Cu2SnCl6, Pd substituting for Cu in a sheet, 1 in 8; HSE (remark: doubtful); electron affinity χ 4.49 eV
NaO3Cl (space group P213), Sr substituting for Na, 1 in 8; r²SCAN; a-axis length 6.587 Å; ⟨d⟩ from the doped site to its 6 NNs 2.548 Å; ΔV/V (per-atom volumes) 2.119 %
Sc2AsSb (space group #166); HSE; computed band gap 0.00 eV
Cs2MgI4 (space group I4/mmm); MS2; average electron effective mass 0.50 m₀
LuPdAs (space group P31m), neutral H interstitial, 27-atom cell; GGA-PBEsol; computed occupied-unoccupied gap 0.000 eV
Sn2Ge4SeTe5 (space group #6), neutral antisite Sn on the Ge sublattice (Sn_Ge) (next to 1 Se and 5 Te), 24-atom cell, from the pure elements; GGA-PBEsol; ΔEf -0.30 eV
LaScTl2Se4 (space group #10); TPSSh; computed largest Eg near the Fermi energy 1.475 eV; computed occupied-unoccupied gap 1.475 eV
stibnite Sb2S3, Zn-for-Sb substitution (Zn_Sb) (5-fold site), 1 in 16; r2SCAN+D3(BJ); a-axis length 11.51 Å; lattice constant b 3.786 Å; cell parameter along the c axis 11.15 Å; ⟨d⟩ from the doped site to its 5 NNs 2.504 Å; ΔV/V (per-atom volumes) -1.264 %
CaIn2PbBr6 (space group R3), neutral Ca-on-In antisite (site 1 of 2), 30-atom cell, from the pure elements; GGA-PBEsol; ΔEf -2.35 eV
Ga7AlP6As2 (space group #35), Sn-for-As substitution (Sn_As), 1 in 4; r2SCAN+rVV10; computed largest Eg near the Fermi energy 0.763 eV; computed occupied-unoccupied gap 0.000 eV
Ti4Cu3O12 (space group #204), neutral O self-interstitial (O_i), 38-atom cell, from the pure elements; optB88-vdW (remark: doubtful: it includes the strain energy of another functional's geometry); ΔEf 1.64 eV
Ca2NH (space group R-3m), (11-20) surface, 3.5 Å film; HISS (remark: doubtful: it includes the strain energy of another functional's geometry); surface energy γ 1.03 J/m2
Mg3Ga (space group R-3m), (0001) surface, 9.9 Å film; PET-OMAD-S (machine-learned potential); surface energy γ 0.56 J/m2
Ir2BiAsS2 (space group #4); DFT-LDA (remark: doubtful: it includes the strain energy of another functional's geometry); mixing energy relative to IrBiS and IrAsS in the P213 structure 68.75 meV/atom
TiVWSi6 (space group #3), neutral vacancy on the W sublattice (v_W), 36-atom cell; GGA-PBEsol; D(E) averaged from about 0.4 eV below to about 0.4 eV above EF 0.361 states/eV per atom
Cs2AuBr7(100) surface (space group #139), 4.0 Å film; HSE; average nearest-neighbor distance 2.745 Å; slab thickness between the outermost nuclei 3.445 Å; smallest interatomic separation 2.452 Å